Computed values

We ran HSE06 on tetragonal Ga2SbS4 in I4/m and found that its lowest optical phonon at the zone centre (negative if imaginary) is -42.68 cm⁻¹. When Sn3S5Te in P3m1 (on the lattice of Zr3S5Te) is calculated with rVV10, the lowest optical phonon at the zone centre (negative if imaginary) is 20.93 cm⁻¹. We ran r2SCAN on cubic MoTi2Al in Fm-3m and found that its lowest optical phonon at the zone centre (negative if imaginary) is 177.3 cm⁻¹. We ran SevenNet-0 (machine-learned potential) on trigonal CuHfN2 in P3m1 and found that its lowest optical phonon at the zone centre (negative if imaginary) is -47.68 cm⁻¹.